Computed values

CaAlSn5 in R3m
functional: r2SCAN
formation energy: -0.1 eV per atom

LaTh$_2$As$_3$Te in #19
functional: r²SCAN+rVV10
magnetic moment: 0.0 μB per atom

RbCuCoO$_2$ in #4
functional: r²SCAN+U
formation energy: -1.1 eV per atom

Sr$_2$NiGa$_5$Si in #63
functional: r2SCAN
formation energy: -0.5 eV per atom

ScTiPt$_2$ in #123
functional: r2SCAN
density: 11.91 g/cm³
energy above competing phases: 90 meV/atom
cohesive energy: 6.10 eV/atom
states at Fermi level: 0.71 per eV per atom

Cs$_2$TiS$_3$ in #63
functional: rev-vdW-DF2
formation energy: -1.5 eV per atom

CaTiRhAgBi$_3$ in #156
functional: r2SCAN
remark: the magnetic order is undecided
largest atomic moment: 0.37 μB
magnetisation: 0.00 T
size of the spin polarisation at Fermi level: 0.00 %
lead of parallel spins over the best other order: -1 meV per magnetic atom

NaTlMgTiNbTe5 in Pm
functional: r2SCAN
shear modulus: 24 GPa
Young's modulus: 61 GPa

CoPtO3 in R-3
functional: r²SCAN+U
largest atomic moment: 2.55 μB
magnetisation: 0.00 T
lead of parallel spins over the best other order: -4.6 meV per magnetic atom

Li$_4$ZnTi$_8$V$_4$N$_{17}$ in #87
functional: r2SCAN
volume: 9 Å³ per atom

Bi$_2$SiS$_5$ in #14
functional: r²SCAN+rVV10
magnetic moment: 0.0 μB per atom

YNiRuIrPdZn in #14
functional: r2SCAN
volume: 16 Å³ per atom

Bi$_2$PN in #3
functional: r²SCAN+rVV10
formation energy: -0.1 eV per atom

MgCoNi in #74, (301) surface
functional: r2SCAN
work function: 3.8 eV

LiBi$_2$VO$_6$ in #9, start: HSE06
functional: G0W0 from HSE06 with spin-orbit coupling
calculated band gap: 4.0 eV

WPt in #51
functional: r2SCAN
magnetic moment: 0.0 μB per atom

NiPd3Cu2 in P4/mmm, u: 7.1, double counting: fixed, bands: r2scan, kelvin: 600
functional: r²SCAN+DMFT at 600 K with U = 7.1 eV and a fixed double counting, paramagnetic
paramagnet's gap by DMFT: 0.0 eV
paramagnet's largest lasting local moment along one axis by DMFT: 0.76 μB
largest instantaneous local moment along one axis by DMFT: 1.05 μB

SrLa$_3$SbSe$_4$ in #62
functional: r2SCAN
formation energy: -2.1 eV per atom

Ga$_4$Bi$_3$As in #215
functional: r²SCAN+rVV10
volume: 29 Å³ per atom

Mn$_2$CoB$_2$ in #127
functional: r2SCAN
largest atomic moment: 2.78 μB
magnetisation: 1.78 T
size of the spin polarisation at Fermi level: 47 %
lead of parallel spins over the best other order: 95 meV per magnetic atom

Cu$_3$Si in #221, no spin
functional: r2SCAN
volume: 12 Å³ per atom

Y3NiHfN5 in C2/m
functional: r2SCAN
magnetic moment: 0.0 μB per atom

HfIr12In3B2 in P-4m2
functional: r2SCAN
shear modulus: 124 GPa
Young's modulus: 324 GPa

ThTc$_2$O$_6$ in #62
functional: HSE06
calculated band gap: 2.6 eV

Sc$_2$Au$_4$ZnAl in #164
functional: r2SCAN
bulk modulus: 127 GPa

ScGe3As5 in P3m1
functional: r²SCAN+rVV10
volume: 23 Å³ per atom

Ba$_2$CuTe$_3$ in #63
functional: r2SCAN
density: 5.33 g/cm³
energy above competing phases: 41 meV/atom
cohesive energy: 3.87 eV/atom
states at Fermi level: 0.17 per eV per atom

TaMnAl in #63
functional: r2SCAN
volume: 15 Å³ per atom

α-CaAlF5 in C2/c
functional: r2SCAN
formation energy: -4.0 eV per atom

SrSiF6·2H2O in C2/m
functional: r2SCAN
formation energy: -2.6 eV per atom

V$_3$O$_4$ in #43
functional: r²SCANh
calculated least direct gap: 1.20 eV
density: 5.09 g/cm³
energy above competing phases: 17 meV/atom

TiIn$_3$ in #221
functional: the learned potential PET-MAD, at its own relaxed structure and not DFT's
volume in a learned potential, at its own relaxed structure: 21.16 Å³ per atom
formation energy in a learned potential, at its own relaxed structures: -0.091 eV per atom
energy above rivals in a learned potential, at its own relaxed structures: 109 meV per atom